DFT results

[HSE06-D3(BJ)//r²SCAN+rVV10] wurtzite CoO(0001) with 5.7 bridging OH per nm² (a model of native cobalt oxide), reaction [C2H5O]* + Ru(tmm)(CO)3 → [C2H5O]Ru(tmm)(CO)2* + CO (Ru(tmm)(CO)3 = tricarbonyl(trimethylenemethane)ruthenium) at a full inhibitor layer of ethanol (bound by EtOH + OH* → C2H5O* + H2O; 5.7 per nm²), A = 1.40 nm² per cell (remark: not checked against measurements; from a constrained structure, not a true saddle): transition-state energy relative to the separated reactants = 4.67 eV, activation energy E_a referenced to the adsorbed state = 5.04 eV
[transition-state theory on HSE06-D3(BJ)//r²SCAN+rVV10] a-HfO2 with a surface OH coverage of 6.7 per nm², (cyclopentadienyl)trimethoxohafnium adsorbed on a full inhibitor layer of butanethiol (bound by BuSH + OH* → C4H9S* + H2O; 3.3 per nm²), less one molecule per cell,, A = 1.19 nm² per cell (remark: not checked against measurements; one patch of a glass that a learned potential made; with estimated vibrations): E_a(molecular desorption, 250 °C) in the Arrhenius rate law = 1.52 eV, log10 of the rate constant for non-dissociative desorption in s⁻¹ at 150 °C = 3.7, log10 of the rate constant for non-dissociative desorption in s⁻¹ at 250 °C = 7.2, log10 of the rate constant for non-dissociative desorption in s⁻¹ at 350 °C = 9.5